Simulation summary

intermetallic TiNbAl<sub>2</sub> (Cmmm, no. 65), (111) slab / DFT (r2SCAN) / surface energy per unit area 2.1 J/m²
intermetallic W<sub>2</sub>Re (C2/m, no. 12), (100) slab / DFT (r2SCAN) / surface energy per unit area 3.4 J/m²
intermetallic Rh<sub>5</sub>Bi<sub>8</sub> (P-1, no. 2), (110) slab / DFT (r2SCAN) / surface energy per unit area 0.7 J/m²
intermetallic Y<sub>3</sub>Cu<sub>2</sub>Al<sub>9</sub> (Immm, no. 71), (011) slab / DFT (r2SCAN) / surface energy per unit area 1.4 J/m²